First-principles data

Calculations on CoInSi (P2<sub>1</sub>/m) (+2% isotropic strain within the (010) plane) with DFT (r2SCAN) yield an a of 4.719 Å, a b-axis lattice constant of 3.878 Å, a lattice constant c of 5.394 Å, a volumetric mass density of 7.125 g/cm^3, an average nearest-neighbour interatomic distance of 2.416 Å and a minimum first-shell distance around Si of 2.281 Å.